Q: What does r²SCAN give for the S 2p core level of BaSeS2 (P-421m) (reference: 2H-TaS2, in space group 194)?
A: The core-electron binding energy (CEBE) measured from the VB top is 161.08 eV, the chemical shift of the core level is 0.27 eV, the core-level shift in the initial-state approximation is -0.22 eV and the final-state part of the XPS binding energy shift is 0.49 eV.

Q: What does HSE06 give for the Ru 3d5/2 core level of TiSi2-type Al₂Ru?
A: The core-electron binding energy (CEBE) measured from the VB top is 278.27 eV.

Task: estimate the r²SCAN result for the S 2p core level of Zn₂CdS₃ (Cc) (reference: 2H-TaS2, in space group 194).
Answer: core-electron binding energy (CEBE) measured from the VB top 160.83 eV, chemical shift of the core level 0.02 eV, core-level shift in the initial-state approximation -0.67 eV and final-state part of the XPS binding energy shift 0.70 eV

Task: estimate the HSE06 result for the Al 2p3/2 core level of mullite-type Al₄Bi₂O₉.
Answer: core-electron binding energy (CEBE) measured from the VB top 71.10 eV

Task: estimate the r²SCAN result for the N 1s core level of InAl3N4 (Cm) (reference: TiN, in space group 225).
Answer: core-electron binding energy (CEBE) measured from the VB top 395.20 eV, chemical shift of the core level -1.97 eV, core-level shift in the initial-state approximation -3.16 eV and final-state part of the XPS binding energy shift 1.19 eV

Q: What does r²SCAN give for the O 1s core level of HfBa₄O₆ (R-3c) (reference: IrO2, in space group 136)?
A: The core-electron binding energy (CEBE) measured from the VB top is 527.45 eV, the chemical shift of the core level is -2.55 eV, the core-level shift in the initial-state approximation is -3.90 eV and the final-state part of the XPS binding energy shift is 1.34 eV.

Q: What does r²SCAN give for the B 1s core level of Cu3B7O13Cl (F-43c) (reference: ZrB2, in space group 191)?
A: The core-electron binding energy (CEBE) measured from the VB top is 190.44 eV, the chemical shift of the core level is 2.54 eV, the core-level shift in the initial-state approximation is -0.13 eV and the final-state part of the XPS binding energy shift is 2.66 eV.

Q: What does r²SCAN give for the Ba 3d core level of BaNb2O6 (Pbam) (reference: barium, in space group 229)?
A: The core-electron binding energy (CEBE) measured from the VB top is 777.96 eV, the chemical shift of the core level is -2.54 eV, the core-level shift in the initial-state approximation is -4.49 eV and the final-state part of the XPS binding energy shift is 1.95 eV.

Q: What does r2SCAN+U give for the Mo 3d5/2 core level of Mo₃Zn₂O₈ (P6₃mc)?
A: The core-electron binding energy (CEBE) measured from the VB top is 229.47 eV.

Q: What does r²SCAN give for the O 1s core level of bismuth copper oxyselenide (BiCuOSe) (P4/nmm) (reference: IrO2, in space group 136)?
A: The core-electron binding energy (CEBE) measured from the VB top is 529.86 eV, the chemical shift of the core level is -0.14 eV, the core-level shift in the initial-state approximation is -0.48 eV and the final-state part of the XPS binding energy shift is 0.33 eV.

Q: What does r²SCAN give for the Zn 2p core level of ordered ZnTe₀.₇₅Se₀.₂₅ (P-43m) (reference: zinc, in space group 194)?
A: The core-electron binding energy (CEBE) measured from the VB top is 1021.56 eV, the chemical shift of the core level is -0.24 eV, the core-level shift in the initial-state approximation is -1.16 eV and the final-state part of the XPS binding energy shift is 0.93 eV.

Task: estimate the HSE06 result for the Tl 4f7/2 core level of thallium metaborate (TlBO₂) (P4₁).
Answer: core-electron binding energy (CEBE) measured from the VB top 115.65 eV

Q: What does r2SCAN+U give for the O 1s core level of hexagonal strontium nickelate (P6₃/mmc)?
A: The core-electron binding energy (CEBE) measured from the VB top is 527.98 eV.

Q: What does HSE06 give for the O 1s core level of Zn2VO(PO4)2 (I4cm)?
A: The core-electron binding energy (CEBE) measured from the VB top is 528.76 eV.

Task: estimate the HSE06 result for the Sc 2p3/2 core level of wolframite-type scandium tantalate.
Answer: core-electron binding energy (CEBE) measured from the VB top 398.00 eV

Q: What does r²SCAN give for the Si 2p core level of Sr3SiO (Pnma) (reference: silicon, in space group 227)?
A: The core-electron binding energy (CEBE) measured from the VB top is 97.66 eV, the chemical shift of the core level is -1.13 eV, the core-level shift in the initial-state approximation is -0.87 eV and the final-state part of the XPS binding energy shift is -0.26 eV.